Within DFT-r2SCAN, the (11-20) surface of In-Sn compound In6Sn in R-3 is found to have a work function of 4.0 eV.